First-principles data

r2SCAN+rVV10 run on Si0.5Ge0.5(100)-2×1 with 1 ML of Cl (one on every dimer atom), surface Si atom (bonded to 2 Si and Ge, and to F of the adsorbate; 3.3 Å below the adsorbate-free surface's top heavy atom) beside reacted ClF3 (split into Cl (on Si) and 3 × F (on Si)), coverage 0.82 per nm² (remark: one random arrangement of the alloy; other products may be lower) finished: shortest Si-Si bond distance = 2.35 Å, d_max(Si–Si) = 2.42 Å, internuclear distance of the silicon-germanium bond = 2.39 Å, surface–adsorbate Si–F bond length = 1.60 Å